formula	system	method	remark	surface energy [J/m2]
B20 ruthenium monosilicide	(111) slab	DFT (r2SCAN)	may be polar	2.47